Computed values

bilayer of GaSe-type In2SSe (S-In-In-Se from the bottom) sliding from AbbA BccB to AbbA CaaC stacking, sites labeled bottom to top, uppercase for anions and lowercase for cations by r²SCAN+rVV10 (remark: not checked against measurements) → magnitude of the electrostatic potential step across a lone GaSe-type In2SSe layer on this lattice 0.173 V, change in the electrostatic potential jump, upper minus lower vacuum -22.1 mV, out-of-plane 2D switchable polarisation (magnitude of ΔPz/2) 0.098 pC/m, interlayer binding energy (in AbbA BccB stacking) 14.98 meV/Å², sliding barrier (out of AbbA BccB stacking) 19.40 meV per unit cell, sliding barrier per area (out of AbbA BccB stacking) 1.451 meV/Å²